m-HfO₂, S on the O site paired with Zr on the Hf site, charge +1, spin 1/2, on the O site with 3 Hf at a mean 2.08 Å, about C1 symmetry, nucleus: O with 3 Hf at 2.08 to 2.14 Å, 2.58 Å from the atom with the most spin
functional: DFT-HSE06
remark: this charge is never the stable one
p-projected spin magnetization within the atom's PAW sphere: 0.021 electrons

rutile GeO₂, Y on the Ge site, charge 0, spin 1/2, about Cs symmetry, nucleus: O with 2 Ge at 1.93 to 1.96 Å and 1 Y at 2.30 Å, with the most spin
functional: DFT-HSE06
p-projected spin magnetization within the atom's PAW sphere: 0.642 electrons

c-BN, Mg on the B site, charge 0, spin 1/2, about C3v symmetry, nucleus: N with 4 B at 1.56 to 1.57 Å, 2.34 Å from the atom with the most spin, mean of 3 alike
functional: DFT-HSE06
p-projected spin magnetization within the atom's PAW sphere: 0.056 electrons

hexagonal La₂O₃ (P3̄m1), Si on the La site paired with an O-site vacancy, charge +2, spin 1/2, on the O site with 6 La at a mean 2.73 Å, about Cs symmetry, nucleus: O with 1 Si at 1.65 Å and 3 La at 2.65 to 2.84 Å, 5.35 Å from the atom with the most spin, mean of 2 alike
functional: DFT-HSE06
p-projected spin magnetization within the atom's PAW sphere: 0.005 electrons

cubic Y2O3 (Ia-3), Fe on Y's site, charge 0, spin 5/2, on the Y site with 6 O at a mean 2.28 Å, about S6 symmetry, nucleus: O with 1 Fe at 2.13 Å and 3 Y at 2.27 to 2.32 Å, 2.13 Å from the atom with the most spin, mean of 6 alike
functional: DFT-HSE06
p-projected spin magnetization within the atom's PAW sphere: 0.086 electrons

β-Ga2O3 (C2/m), Fe on Ga's site next to Sn on Ga's site, charge +1, spin 5/2, on the Ga site with 6 O at a mean 2.00 Å and the Ga site with 6 O at a mean 2.00 Å, about C1 symmetry, nucleus: O with 2 Ga at 1.89 to 2.13 Å, 1 Sn at 2.09 Å and 1 Fe at 2.10 Å, 2.1 Å from the atom with the most spin
functional: DFT-HSE06
p-projected spin magnetization within the atom's PAW sphere: 0.055 electrons

GaN, As on the N site paired with Mn on the Ga site, charge +1, spin 3/2, about Cs symmetry, nucleus: N with 1 Mn at 1.90 Å and 3 Ga at 1.98 Å, 1.9 Å from the atom with the most spin
functional: DFT-HSE06
p-projected spin magnetization within the atom's PAW sphere: -0.089 electrons

alpha-Al₂O₃ (R3̄c), Mg on the Al site paired with Y on the Al site, charge 0, spin 1/2, about C1 symmetry, nucleus: O with 4 Al at 1.86 to 1.99 Å, 2.55 Å from the atom with the most spin
functional: DFT-HSE06
p-projected spin magnetization within the atom's PAW sphere: 0.041 electrons

AlN, Sr on the Al site, charge +2, spin 3/2, about Cs symmetry, nucleus: N with 4 Al at 1.87 to 1.89 Å, 2.78 Å from the atom with the most spin
functional: DFT-HSE06
remark: the ground state is unsure
p-projected spin magnetization within the atom's PAW sphere: 0.053 electrons

monoclinic ZrO₂, Rh on the Zr site, charge -2, spin 1/2, about C1 symmetry, nucleus: O with 3 Zr at 2.11 to 2.23 Å and 1 Rh at 2.19 Å, 2.19 Å from the atom with the most spin
functional: DFT-HSE06
remark: this charge is never the stable one
p-projected spin magnetization within the atom's PAW sphere: 0.007 electrons

HfSiO4 (I41/amd), Al on Si's site next to interstitial H, charge -1, spin 1/2, about C1 symmetry, nucleus: O with 1 Al at 1.74 Å and 2 Hf at 2.04 to 2.15 Å, 2.13 Å from the atom with the most spin
functional: DFT-HSE06
remark: this charge is never the stable one
p-projected spin magnetization within the atom's PAW sphere: 0.045 electrons

beta-Si₃N₄ (P6₃/m), Bi on the Si site, charge 0, spin 1/2, about Cs symmetry, nucleus: N with 2 Si at 1.70 Å and 1 Bi at 2.09 Å, 3.32 Å from the atom with the most spin
functional: DFT-HSE06
remark: this charge is never the stable one
p-projected spin magnetization within the atom's PAW sphere: 0.060 electrons

alpha-quartz SiO₂, Ga on the Si site paired with Cu in an interstitial position, charge +1, spin 1/2, about C1 symmetry, nucleus: O with 2 Si at 1.68 Å and 1 Cu at 1.93 Å, 1.93 Å from the atom with the most spin
functional: DFT-HSE06
p-projected spin magnetization within the atom's PAW sphere: 0.027 electrons

HfZrO4 (Pc), Pt on Hf's site, polar orthorhombic phase, Hf and Zr in alternate (001) planes, charge +1, spin 1/2, about C1 symmetry, nucleus: O with 1 Pt at 1.92 Å, 1 Zr at 2.38 Å and 1 Hf at 2.43 Å, with the most spin
functional: DFT-HSE06
p-projected spin magnetization within the atom's PAW sphere: 0.505 electrons

ZnO, Cu on the Zn site paired with Mg on the Zn site, charge +1, spin 1, about C1 symmetry, nucleus: O with 1 Cu at 1.89 Å and 3 Zn at 1.99 to 2.04 Å, 1.89 Å from the atom with the most spin
functional: DFT-HSE06
p-projected spin magnetization within the atom's PAW sphere: 0.136 electrons